DFT results

With r2SCAN+rVV10, we obtain for triclinic K4SnSiSe6 in No. 1 an electrons per atom (filled shells, K 3p) of 6.0, a band centre from the valence band top (filled shells, K 3p) of -13.02 eV, an electrons per atom (filled shells, Sn 5s) of 1.2, a band centre from the valence band top (filled shells, Sn 5s) of -7.65 eV, an electrons per atom (filled shells, Sn 5p) of 2.1 and an electrons per atom (filled shells, Si 3p) of 2.3.

With r2SCAN+rVV10, we obtain for triclinic C12H10Cu3I3N6 in No. 2 a theoretical least direct gap with spin-orbit coupling of 1.64 eV.

Calculations on cubic LiTaOsSn in No. 216 with r²SCAN yield a shear modulus of 88.5 GPa, a Young's modulus of 229 GPa, a Poisson ratio of 0.30, a density of 13.1 g/cm³, a hydrostatic bulk modulus of 188 GPa and a universal anisotropy index of 0.55.

Calculations on triclinic GdMgFe2O6 in No. 1 with r2SCAN+U yield a mean electron effective mass of 1.20 m_e.

With r²SCAN, we obtain for CoInTiSe3 in P21/m a formation energy of -0.78 eV/atom.

With r2SCAN+rVV10, we obtain for rhombohedral Ca2CuZn in No. 160 an interband ε2 (3 eV) of 2.3 and an interband ε2 (5 eV) of 2.6.

Calculations on orthorhombic VRhSi in No. 62 with r²SCAN yield a mean spins with what they induce (V) of 2.01 μB.

With r²SCAN, we obtain for orthorhombic Ta3W2Mo3 in No. 71 a plasma frequency of 6.57 eV, a rms Fermi velocity of 7.87 ×10⁵ m/s, a resistivity times mean free path of 9.48 ×10⁻¹⁶ Ω m², a lowest plasma frequency of 5.28 eV, a highest plasma frequency of 7.14 eV and a resistivity times mean free path along best axis of 8.15 ×10⁻¹⁶ Ω m².